Formula, Space group, Case, Functional, Remark, Calculated bandgap [eV], measured
cubic CsKTe, F-43m, -, HSE, -, 2.64, -
NbGaF6, P312, +0.8% biaxial strain in the (0001) plane, HSE03, -, 3.86, -
monoclinic In3AlN3As, Cm, -, PBEsol+D3(BJ), doubtful: the gap is so narrow that the bands may be crossed or inverted, 0.06, -
half-Heusler HfPtGe, -, +0.8% equibiaxial strain in (111), r²SCAN, -, 1.20, -
In2O3, Pbcn, -1.5% uniaxial strain along [010], evGW0@PBEsol, -, 1.95, "unstrained In2O3 (bixbyite): band gap 2.7 eV (approximate, at zone centre, ARPES)"
Hg5S3SeTe, R3m, on the lattice of Cd5S3SeTe, r2SCAN+D3(BJ)-ATM, -, 0.00, -
orthorhombic CoNiAg, Imm2, at the lattice parameters of CoNiCu, HSE, -, 0.00, -
rhombohedral ordered GaP0.6Sb0.4, R3m, -, GGA-PBEsol, -, 0.00, -
rhombohedral ordered Mg0.5Hg0.5O, R-3m, at a pressure of 16 GPa, HSEsol, -, 2.65, -
monoclinic ZnAl2SeS3, Cm, -, mTASK, -, 4.37, -
orthorhombic Al3PAs2, Imm2, -, HSE, -, 2.12, -
tetragonal Al8Cu3Ir, P422, -, OFR2, -, 0.00, -
monoclinic ordered In0.5Ga0.5S0.5Se0.5, Cm, -, HSE06+D3(BJ), -, 2.04, -
alarsite (aluminum arsenate), -, +0.75% equibiaxial strain in (0001), optB86b-vdW, -, 4.32, -
tetragonal ordered KMg0.5Cd0.5P, P-4m2, at the lattice parameters of K2MgCdAs2, r2SCANh, -, 1.69, -
rhombohedral LiIrBi2O6, R3, -3.6% equibiaxial strain in (11-20), mBEEF, -, 0.00, -